Task: estimate the rev-vdW-DF2 result for gaseous LaC12H42N3Si6 in the saturated vapor over solid La2(C4H14NSi2)6 (C4H14NSi2 has SMILES C[SiH](C)[N-][SiH](C)C) (molecular crystal, space group P-1, 2 formula units per primitive cell) (remark: this method missed its lab check on differences between like compounds; melting and decomposition are ignored; this method overstates metal-organics' vapor pressures, on average over tenfold; this functional's sublimation energies depend on the pseudopotentials).
Answer: mole fraction at T(P_vap = 1 Torr) 1

Q: What does r2SCAN-D4//rev-vdW-DF2 give for gaseous Zr2(C8H13O3)2(OiPr)6 in the saturated vapor over solid Zr2(C8H13O3)2(OiPr)6 (C8H13O3 has SMILES CC([O-])=CC(=O)OC(C)(C)C) (molecular solid, P-1, 2 f.u. per primitive cell) (remark: the same calculation in rev-vdW-DF2 missed its lab check on differences between like compounds; melting and decomposition are ignored; this method overstates metal-organics' vapor pressures, on average over tenfold; a very soft mode may overstate the entropy and pressure)?
A: The mole fraction at T(P_vap = 1 Torr) is 0.91.

Task: estimate the r2SCAN+rVV10//rev-vdW-DF2 result for gaseous CuC14H25N2O in the saturated vapor over solid Cu2(C14H25N2O)2 (C14H25N2O has SMILES COC(=NC1CCCCC1)[N-]C1CCCCC1) (molecular solid, P21/c, 2 f.u. per primitive cell) (remark: the same calculation in rev-vdW-DF2 missed its lab check on differences between like compounds; melting and decomposition are ignored; a very soft mode may overstate the entropy and pressure).
Answer: mole fraction at T(P_vap = 1 Torr) 2.6e-17

Q: What does r2SCAN+rVV10//rev-vdW-DF2 give for gaseous Ga2(NiPr2)2H4 in the saturated vapor over solid Ga2(NiPr2)2H4 (molecular crystal, space group C2/c, Z = 2 in the primitive cell, hypothetical structure based on the Al analogue) (remark: the same calculation in rev-vdW-DF2 missed its lab check on differences between like compounds; melting and decomposition are ignored; a very soft mode may overstate the entropy and pressure)?
A: The mole fraction at T(P_vap = 1 Torr) is 0.97.

Q: What does rev-vdW-DF2 give for gaseous ZrF4 in the saturated vapor over solid ZrF4 (framework structure, space group P42/m, 8 formula units per primitive cell) (remark: this method missed its lab check on differences between like compounds; melting and decomposition are ignored; this functional's sublimation energies depend on the pseudopotentials)?
A: The mole fraction at T(P_vap = 1 Torr) is 1.

Task: estimate the r2SCAN-D4//rev-vdW-DF2 result for gaseous MoCl5 in the saturated vapor over solid Mo2Cl10 (molecular crystal, space group Pnma, Z = 4) (remark: the same calculation in rev-vdW-DF2 missed its lab check on differences between like compounds; melting and decomposition are ignored; the crystal's vibrations may need more k-points; the crystal's electronic state is unsure).
Answer: mole fraction at T(P_vap = 1 Torr) 1

Task: estimate the r2SCAN-D4//rev-vdW-DF2 result for gaseous TaI5 in the saturated vapor over solid Ta2I10 (molecular crystal, space group P-1, 1 formula unit per primitive cell, hypothetical packing copied from the Nb analogue) (remark: the same calculation in rev-vdW-DF2 missed its lab check on differences between like compounds; melting and decomposition are ignored; the crystal's vibrations may need more k-points).
Answer: mole fraction at T(P_vap = 1 Torr) 1

Q: What does r2SCAN+rVV10//rev-vdW-DF2 give for gaseous CuC9H20N3 in the saturated vapor over solid Cu2(iPr-guan)2 (molecules packed in space group C2221, Z(primitive) = 2) (remark: the same calculation in rev-vdW-DF2 missed its lab check on differences between like compounds; melting and decomposition are ignored)?
A: The mole fraction at T(P_vap = 1 Torr) is 1.1e-20.

Q: What does PBE0-D4//rev-vdW-DF2 give for gaseous ZnC10H20N2S4 in the saturated vapor over solid Zn2(S2CNEt2)4 (molecular solid, P21/c, 2 f.u. per primitive cell) (remark: the same calculation in rev-vdW-DF2 missed its lab check on differences between like compounds; melting and decomposition are ignored; this method overstates metal-organics' vapor pressures, on average over tenfold)?
A: The mole fraction at T(P_vap = 1 Torr) is 1.

Task: estimate the rev-vdW-DF2 result for gaseous NbOCl3 in the saturated vapor over solid NbOCl3 (chain polymer in P-421m, Z(primitive) = 4) (remark: this method missed its lab check on differences between like compounds; melting and decomposition are ignored; the crystal's vibrations may need more k-points; this functional's sublimation energies depend on the pseudopotentials).
Answer: mole fraction at T(P_vap = 1 Torr) 1

Q: What does r2SCAN+rVV10//rev-vdW-DF2 give for gaseous CdC10H20N2S4 in the saturated vapor over solid Cd2(S2CNEt2)4 (molecular crystal, space group P21/c, 2 formula units per primitive cell) (remark: the same calculation in rev-vdW-DF2 missed its lab check on differences between like compounds; melting and decomposition are ignored)?
A: The mole fraction at T(P_vap = 1 Torr) is 1.

Q: What does r2SCAN-D4//rev-vdW-DF2 give for gaseous Ta4F20 in the saturated vapor over solid Ta4F20 (molecular crystal, space group C2/m, 1 formula unit per primitive cell) (remark: the same calculation in rev-vdW-DF2 missed its lab check on differences between like compounds; melting and decomposition are ignored; a very soft mode may overstate the entropy and pressure)?
A: The mole fraction at T(P_vap = 1 Torr) is 1.

Q: What does r2SCAN-D4//rev-vdW-DF2 give for gaseous HfI4 in the saturated vapor over solid HfI4 (chain polymer in C2/c, Z(primitive) = 4) (remark: the same calculation in rev-vdW-DF2 missed its lab check on differences between like compounds; melting and decomposition are ignored; the crystal's vibrations may need more k-points)?
A: The mole fraction at T(P_vap = 1 Torr) is 1.

Task: estimate the rev-vdW-DF2 result for gaseous Ga2(C2H4S2)2(Me)2 in the saturated vapor over solid Ga2(C2H4S2)2(Me)2 (C2H4S2 has SMILES [S-]CC[S-]) (crystalline molecular solid, P-1 symmetry, primitive-cell Z = 1) (remark: this method missed its lab check on differences between like compounds; melting and decomposition are ignored; this method overstates metal-organics' vapor pressures, on average over tenfold; a free molecule has an imaginary mode; this functional's sublimation energies depend on the pseudopotentials).
Answer: mole fraction at T(P_vap = 1 Torr) 0.63

Q: What does rev-vdW-DF2 give for gaseous AlC6H16N in the saturated vapor over solid Al2(NiPr2)2H4 (molecular solid, C2/c, 2 f.u. per primitive cell) (remark: this method missed its lab check on differences between like compounds; melting and decomposition are ignored; this method overstates metal-organics' vapor pressures, on average over tenfold; a very soft mode may overstate the entropy and pressure; this functional's sublimation energies depend on the pseudopotentials)?
A: The mole fraction at T(P_vap = 1 Torr) is 0.0028.

Q: What does rev-vdW-DF2 give for gaseous Zn2(C10H24N3O)2(Et)2 in the saturated vapor over solid Zn2(C10H24N3O)2(Et)2 (C10H24N3O has SMILES CN(C)CC([O-])(CN(C)C)CN(C)C) (crystalline molecular solid, P-1 symmetry, primitive-cell Z = 1) (remark: this method missed its lab check on differences between like compounds; melting and decomposition are ignored; this method overstates metal-organics' vapor pressures, on average over tenfold; this functional's sublimation energies depend on the pseudopotentials)?
A: The mole fraction at T(P_vap = 1 Torr) is 0.0012.